Crystal	Space group	Case	Method	Result
β-Si3N4	P63/m	B on Si's site next to C on N's site, charge +1, spin 1/2, on the N site with 3 Si at a mean 1.73 Å, about C1 symmetry, nucleus: Si with 3 N at 1.71 to 1.73 Å and 1 C at 1.88 Å, 1.88 Å from the atom with the most spin	r2SCAN on HSE06 geometries	N↑ − N↓ in the atom's Voronoi cell 0.002 electrons
diamond cubic Si	-	In-vacancy complex, charge -1, spin 1, about D3d symmetry, nucleus: Si with 4 Si at 2.36 to 2.38 Å, 3.94 Å from the atom with the most spin, mean of 6 alike	HSE06	N↑ − N↓ in the atom's Voronoi cell 0.013 electrons; s contribution to the site's PAW-sphere spin magnetisation 0.001 electrons; p-orbital spin population in the atom's PAW sphere 0.005 electrons
4H-SiC	No. 186	Si on the C site, 4H polytype, charge +1, spin 1/2, on the quasi-cubic site of C, about C1 symmetry, nucleus: Si with 4 C at 1.88 to 1.90 Å, 4.78 Å from the atom with the most spin	HSE06	N↑ − N↓ in the atom's Voronoi cell 0.014 electrons; s contribution to the site's PAW-sphere spin magnetisation -0.001 electrons; p-orbital spin population in the atom's PAW sphere 0.008 electrons; d-orbital spin population in the atom's PAW sphere 0.007 electrons
monoclinic HfO2	-	O vacancy paired with Ti on the Hf site, charge -1, spin 1/2, on the O site with 3 Hf at a mean 2.08 Å, about C1 symmetry, nucleus: Hf with 7 O at 2.05 to 2.24 Å, 3.55 Å from the atom with the most spin	r2SCAN on HSE06 geometries	N↑ − N↓ in the atom's Voronoi cell 0.004 electrons